We ran r2SCAN on the (110) facet of tetragonal Au₄HfSc [P4/mmm] (9.9 Å thick film) and found that its work function is 4.51 eV.

When the neutral hafnium vacancy (V_Hf) in tetragonal AgZr₄Hf [P4/mmm] (24-atom cell, μ_i = μ_i(pure element)) is calculated with r2SCAN, the defect formation energy is 2.35 eV.

We ran HSE03 on the (11-20) surface of VSnO2 [R-3m] (4.6 Å film) and found that its calculated band gap is 0.00 eV.

When orthorhombic Zr₂HfN [Immm] is calculated with MACE-MPA-0 (machine-learned potential), the energy of formation is -0.93 eV/atom.

We ran optB88-vdW on Mg3PdAl [Pmmn] and found that its density of states within about 0.4 eV of the Fermi level is 0.368 states/eV per atom.

When the (100) facet of orthorhombic VTi₂O₆ [Pnnm] (4.7 Å thick film) is calculated with PBEsol, the surface energy is 0.84 J/m2.

We ran PBEsol+DMFT on tetragonal NiTiSrAs₂ [I4̄m2] and found that its largest lasting moment of a d shell in the paramagnet is 0.085 μB, its largest instantaneous moment of a d shell is 1.616 μB and its mass enhancement of the quasiparticles is 1.324.

When the (010) facet of monoclinic YSbS₃ [P2₁/m] (10.1 Å thick film) is calculated with PET-OMAD-S (machine-learned potential), the surface energy is 0.50 J/m2.